Calculated properties

Compound & Space group & System & Functional & Remark & Result \\
\hline
P2* dissociation into 2 P* on the Ni/Si-terminated NiSi(111) surface & - & - & RPBE//rev-vdW-DF2 & not checked against measurements & reaction energy with each species adsorbed separately -0.58 eV \\
non-crystalline SiO$_{2}$ with 4.1 surface OH groups per square nanometer & - & reaction O-[C2H6ClSi]* + MoO2Cl2 → O-MoOCl2(O[C2H6ClSi])* at a full inhibitor layer of dichlorodimethylsilane (bound by SiMe2Cl2 + H* → SiC2H6Cl* + HCl; 2.8 per nm²), 1.45 nm² cell & ωB97M-V//r²SCAN+rVV10 & not checked against measurements; one patch of a glass that a learned potential made; the slab has a lower form & saddle-point energy relative to the isolated reactants 1.18 eV; surface reaction barrier starting from the adsorbed state 1.65 eV; final-state energy with products adsorbed, relative to reactants at infinite separation -0.24 eV \\
Si(001)-2x1:H & - & reaction BCl3(g) + H* → BCl2* + HCl(g) (exchange with a surface group; the two bonds swap partners) at a surface Si atom, 2.36 nm² cell & r²SCAN+rVV10 & not checked against measurements & barrier height referenced to the adsorbed state 1.45 eV; energy of the transition state above the separated reactants 1.19 eV; activation energy of the reverse reaction starting from the adsorbed products 0.79 eV; overall energy barrier including desorption (largest rise from any state to a later one) 1.45 eV \\
amorphous 2:2:1 indium-gallium-zinc oxide & - & Ga atom (neighbours O at 1.79, 1.82, 1.83 and 1.92 Å; nearest metal Zn at 2.89 Å), defect-free, quenched sample 2 & r2SCAN & not checked against measurements; a learned potential made the glass & initial-state contribution to the Ga 1s binding energy shift from the average over Ga atoms in the defect-free film -0.15 eV \\
bulk GaAs (F-43m) in which 3.7% of the gallium sites are occupied by cadmium (impurity density 8.1×10²⁰ cm⁻³) & - & periodic array of neutral dopants, at the undoped r2SCAN lattice, no spin-orbit coupling & LAK on r²SCAN geometries & not checked against measurements & E$_{V}$ − E$_{F}$ (undoped host with the same number of holes in jellium) 0.246 eV \\
oxygen vacancy (V_O) in amorphous indium gallium zinc oxide with In:Ga:Zn = 4:2:3 & - & - & HSE06 (relaxed in HSE06) + transition-state theory with r²SCAN prefactors & a learned potential made the glass; not checked against measurements & σ(E$_{a}$) of the defect diffusivity across samples, q = +2, T = 100–400 °C 0.22 eV \\
C substituting for N at the 180° domain wall on (10-10) in wurtzite AlN & - & the zigzag inversion boundary IDB*, charge -1, one defect per 93 Å² of wall, wall moving held flat & HSE06 on r²SCAN+rVV10 geometries & not checked against measurements & activation energy for motion of an equal area of pristine domain wall 3.071 eV \\
non-crystalline HfO$_{2}$ carrying 6.7 OH per nm² of surface & - & Hf atom (in C8H25HfN4; bonded to 4 N, and to 2 O of the surface) of reacted Hf(NMe2)4 (turned into C8H25HfN4 (with H from the slab, on Hf and O)), coverage 0.84 per nm² & PBEsol ΔSCF on r²SCAN+rVV10 geometries & its lab check passed, but had no case like this; one small patch, and a learned potential made the glass; other products may be lower; less sure for a transition metal in a compound & Hf 4f7/2 relative binding energy (substrate line set to zero) 0.00 eV \\
splitting of chemisorbed CH$_{2}$OH into adsorbed CHOH and a hydrogen adatom on Si-terminated MoSi$_{2}$(112) with the tetragonal structure & - & - & harmonic transition-state theory on RPBE//rev-vdW-DF2 & the surface itself rearranges; the barrier may be too low, as DFT didn't follow the whole path & log10 of the backward rate constant in site⁻¹ s⁻¹ at 300 °C and unit coverages 2.4 \\
the reaction Mo(N(CH3)2)2(NH2)* → Mo(HN(CH3)2)(N(CH3)2)(NH)* on Mo/N-terminated β-Mo2N(001) & - & - & r²SCAN+rVV10//rev-vdW-DF2 & this method puts whole depositions too far uphill & reaction energy with each species adsorbed separately 0.12 eV \\
Co (0001), bare & - & full inhibitor layer of bis(dimethylamino)dimethylsilane (bound by SiMe2(NMe2)2 → SiC6H17N2* + ½ H2), 1.47 nm² cell, 0.7 molecules per nm² & r²SCAN+rVV10 & another form might fill its gaps & mean Si-Co bond length to the surface 2.83 angstrom; mean C-Co bond length to the surface 2.04 angstrom; mean N-Co bond length to the surface 2.19 angstrom; Bader charge of the largest adsorbed moiety of a molecule, averaged over the molecules -0.36 e; Δμ per cell vs. the uninhibited surface (positive for positive end outward) 1.13 e Å \\
adsorbed cyclo-CH(CH$_{3}$)CH$_{2}$CH$_{2}$CH$_{2}$CH$_{2}$ on the (211) surface of rhodium & - & - & r²SCAN+rVV10//rev-vdW-DF2 & the same calculation in rev-vdW-DF2 missed its lab check; the slab's lower magnetic state isn't used & energy of adsorption (negative = exothermic) -1.08 eV; formation energy ΔE$_{f}$ with respect to gaseous CH$_{4}$ and H$_{2}$ 3.47 eV \\
GaPdLi$_{2}$ & No. 216 & r2SCAN structure & LAK & - & G/A (ballistic) across (001) 0.943 ×10¹⁵ S/m²; G/A (ballistic) across (110) 0.897 ×10¹⁵ S/m²; G/A (ballistic) across (111) 0.915 ×10¹⁵ S/m² \\
ordered Hf$_{0.5}$Zr$_{0.5}$O$_{2}$ & No. 7 & oxygen vacancy (V$_\text{O}$), polar orthorhombic phase, Hf and Zr in alternate (001) planes, charge -1, spin 1/2, on the O site with 2 Hf and 2 Zr at a mean 2.19 Å, about C1 symmetry, nucleus: Zr with 6 O at 2.10 to 2.26 Å, 3.33 Å from the atom with the most spin & HSE06 & - & Voronoi atomic spin population ρ 0.198 electrons; atomic s spin population ρ$_{s}$ (PAW sphere) 0.012 electrons; atomic p spin population ρ$_{p}$ (PAW sphere) 0.001 electrons; N$_{d}$↑ − N$_{d}$↓ in the atom's PAW sphere 0.116 electrons; f-orbital spin population in the atom's PAW sphere 0.001 electrons \\
bare Mo(110) & - & reaction Mo(CO)6 → Mo(CO)5* + CO* at a full inhibitor layer of bis(dimethylamino)dimethylsilane (bound by SiMe2(NMe2)2 → SiC6H17N2* + ½ H2; 2.0 per nm²), 1.54 nm² cell, gas at 10 Pa & transition-state theory on optB88-vdW//r²SCAN+rVV10 & not checked against measurements; from a constrained structure, not a true saddle; the inhibitors move aside, over an unknown barrier; the top may be a constrained point on the way into the layer; with estimated vibrations & lg(r$_{net}$ / s⁻¹) per site, competing pathways excluded, T = 150 °C -4.2; lg(r$_{net}$ / s⁻¹) per site, competing pathways excluded, T = 250 °C -3.7; lg(r$_{net}$ / s⁻¹) per site, competing pathways excluded, T = 350 °C -3.4 \\
CuMg$_{4}$Y & No. 65 & r2SCAN structure, axes c < a < b & r²SCAN + Boltzmann transport with a constant mean free path & this method missed its lab check; a component's sign depends on the scattering that is assumed; the bands' parts of the mean Hall coefficient nearly cancel, so unequal scattering could change even its sign; so anisotropic that a polycrystal's value can lie far from the mean & low-field Hall coefficient R$_{0}$ for H ∥ a at T = 295 K -0.460 ×10⁻¹⁰ m³/C; ordinary Hall coefficient R$_{0}$ at 295 K in a weak field parallel to b (negative for electron-like carriers) -0.075 ×10⁻¹⁰ m³/C; low-field ordinary Hall coeff. (295 K, B ∥ c, n-type negative) -3.48 ×10⁻¹⁰ m³/C; ordinary ⟨R$_{H}$⟩ (295 K, B → 0, orientation average) -1.34 ×10⁻¹⁰ m³/C \\
niobium trialuminide & No. 139 & oxygen trapped by the aluminum vacancy, the lowest of the inequivalent Al sites, O next to 4 Al and 1 Nb & RPBE on rescaled r²SCAN geometries & not checked against measurements; includes the vacancy's move to another kind of site & binding energy of interstitial oxygen to the vacancy excluding ZPE (positive for attraction) 0.56 eV; E$_{b}$(O–vacancy) for interstitial O (positive = bound, incl. r²SCAN ZPE) 0.55 eV \\
pseudomorphic palladium on rhodium (110) & - & 2 monolayers & r²SCAN+rVV10 & the slab's magnetism may be an artefact & E$_{vac}$ − E$_{F}$ 4.80 eV; shortest interfacial bond length to substrate Rh 2.71 angstrom; QTAIM (Bader) charge per atom of the first layer -0.04 e; surface-layer spin moment per atom, magnitude, from Hirshfeld analysis 0.03 μ_B; top-layer ε$_{d}$ relative to E$_{F}$ -1.85 eV \\
W (110), bare & - & reaction [S]* + HfCp2Cl2 → Cl* + [S]Hf(C5H5)2Cl* (HfCp2Cl2 = dichlorobis(cyclopentadienyl)hafnium) at a full inhibitor layer of butanethiol (bound by BuSH → C4H9* + S* + ½ H2; 2.7 per nm²), 1.48 nm² cell & optB88-vdW//r²SCAN+rVV10 & not checked against measurements; from a constrained structure, not a true saddle & saddle-point energy relative to the isolated reactants 0.05 eV; surface reaction barrier starting from the adsorbed state 1.09 eV \\
gaseous TiCl3(NEt2) & - & name: trichloro(diethylamido)titanium & ωB97M-V//ωB97X-D3(BJ) & the ion is at best metastable & energy of the relaxed cation relative to the cation at the neutral geometry -0.66 eV \\
zinc-blende GaAs & F-43m & vacancy of As next to a vacancy of Ga, in its lowest form at each charge & r2SCAN & - & lowest diagonal component of the elastic dipole tensor in its principal axes, for charge state -2 and a Fermi level at the valence band edge (positive if it swells the crystal) -17.9 eV; intermediate principal component of the defect elastic dipole in charge state -2, Fermi energy at the valence-band maximum, positive for a defect that expands the host -8.8 eV; most positive principal value of the elastic dipole tensor for charge state -2, Fermi level pinned at the VBM (positive for an expansive defect) -7.1 eV \\
polar orthorhombic (Pca21) Hf0.5Zr0.5O2 with Y on 12.5% of the cation sites and Ta on 12.5% of the cation sites & - & stress-free, one quasi-random Hf12Zr12Y4Ta4O64 cell, uniform polarization reversal with oxygen crossing the cation planes, through Pbcm & r²SCAN+rVV10 & not checked against measurements & barrier height for polarization switching 136.1 meV per formula unit; reaction energy of polarization switching, E$_{final}$ − E$_{initial}$, without dopant rearrangement 0.1 meV per formula unit; spontaneous polarization P$_{s}$ (half the switched charge along c) 67.5 μC cm⁻² \\
gaseous SnMe3(dmp) & - & name: (3-dimethylaminopropyl)trimethyltin & binary-encounter-Bethe (BEB) theory on Hartree-Fock orbitals with an ωB97M-V threshold & not checked against measurements & electron-impact TICS at 10 eV 0.339 Å²; electron-impact TICS at 12 eV 1.39 Å²; electron-impact TICS at 15 eV 3.70 Å²; electron-impact TICS at 20 eV 10.1 Å²; electron-impact TICS at 30 eV 19.4 Å²; electron-impact TICS at 50 eV 26.9 Å² \\
gas-phase reaction ZrCp(OtBu)3 → ZrCp(OtBu)2 + OtBu & - & - & a collision-limit estimate on ωB97M-V//PBE0-D3(BJ) & not checked against measurements & upper limit of log10 k∞ (k∞ in s⁻¹) at 200 °C -30.0; upper limit of log10 k∞ (k∞ in s⁻¹) at 300 °C -21.2; upper limit of log10 k∞ (k∞ in s⁻¹) at 400 °C -15.0 \\